{"formula": "V_O defect in the interface region of a-Y₂O₃ on a-SiO₂", "case": "within a-SiO₂, 3.0 Å beyond interface 1, first shell of 2 Si", "xc": "HISS", "remark": "one site in one model; a metastable level in HSE06; a nearby site is lower; a lower state of another sort isn't counted; includes a wider rearrangement of the stack; not converged with the cell's size; the same calculation in HSE06 missed its lab check", "transition level above valence band of amorphous Y2O3 (+2/+1) [eV]": 3.73}